{"compound": "Co4Nb5W", "space_group": "P4/mmm, #123", "system": "uniaxial ε_[001] = +1.5%, ε⊥ = 0", "method": "r²SCAN", "mean nearest-neighbour distance [angstrom]": 2.673, "shortest W nearest-neighbour distance [angstrom]": 2.766, "maximum first-shell bond length around tungsten [angstrom]": 3.202}
{"compound": "YCo", "space_group": "Cmcm", "system": "-3% uniaxial strain along [100], other dimensions held", "method": "r²SCAN", "mean nearest-neighbour distance [angstrom]": 2.530, "shortest Y nearest-neighbour distance [angstrom]": 2.836, "maximum first-shell bond length around yttrium [angstrom]": 3.051}
{"compound": "Ni3ScSi2", "space_group": "P6/mmm, #191", "system": "cell parameters taken from YNi3Si2", "method": "r²SCAN", "mean nearest-neighbour distance [angstrom]": 2.436, "average distance from the Sc site to its 18 nearest neighbors [angstrom]": 3.086}
{"compound": "YMn2Co2", "space_group": "I4/mmm", "system": "+1% biaxial strain in the (110) plane, other dimensions held", "method": "r²SCAN", "remark": "doubtful", "mean nearest-neighbour distance [angstrom]": 2.448, "shortest Y nearest-neighbour distance [angstrom]": 2.973, "maximum first-shell bond length around yttrium [angstrom]": 3.231}
{"compound": "InSbSTe2", "space_group": "Cm", "system": "on the lattice of BiSbSTe2", "method": "GGA-PBEsol", "mean nearest-neighbour distance [angstrom]": 2.754, "average distance from the In site to its 6 nearest neighbors [angstrom]": 3.089}
{"compound": "ZnInF6", "space_group": "R-3", "system": "+2.4% uniaxial strain along [0001], other dimensions held", "method": "r²SCAN", "mean nearest-neighbour distance [angstrom]": 1.961, "shortest In nearest-neighbour distance [angstrom]": 2.077, "maximum first-shell bond length around indium [angstrom]": 2.077}
{"compound": "OsTlBr6", "space_group": "R-3m", "system": "on the lattice of OsTlCl6", "method": "GGA-PBEsol", "mean nearest-neighbour distance [angstrom]": 2.528, "Br-site bond distance averaged over the first neighbor shell [angstrom]": 2.417}
{"compound": "C2H6Cl5TaTe", "space_group": "Cmc21, #36", "system": "[010]–[001] shear strain: +3.6%", "method": "HSE06+D3", "mean nearest-neighbour distance [angstrom]": 1.647, "shortest Te nearest-neighbour distance [angstrom]": 2.120, "maximum first-shell bond length around tellurium [angstrom]": 2.121}
{"compound": "Ru3Si4", "space_group": "C2/m, #12", "system": "cell parameters taken from Ni3Si4", "method": "r²SCAN", "mean nearest-neighbour distance [angstrom]": 2.286, "Ru-site bond distance averaged over the first neighbor shell [angstrom]": 2.532}
{"compound": "Mg2O6SbY", "space_group": "R3, #146", "system": "[0001]–[1-100] shear strain: +2.4%", "method": "HSE06", "mean nearest-neighbour distance [angstrom]": 2.019, "shortest Mg nearest-neighbour distance [angstrom]": 2.013, "maximum first-shell bond length around magnesium [angstrom]": 2.258}
{"compound": "Sb2Se2Te", "space_group": "R-3m", "system": "+2% uniaxial strain along [0001], other dimensions held", "method": "HSE06+D3", "mean nearest-neighbour distance [angstrom]": 2.859, "shortest Te nearest-neighbour distance [angstrom]": 3.132, "maximum first-shell bond length around tellurium [angstrom]": 3.132}
{"compound": "Co4Ge3Nb4Si", "space_group": "P-43m, #215", "system": "cell parameters taken from V4Co4SiGe3", "method": "GGA-PBEsol", "mean nearest-neighbour distance [angstrom]": 2.341, "average distance from the Nb site to its 4 nearest neighbors [angstrom]": 2.349}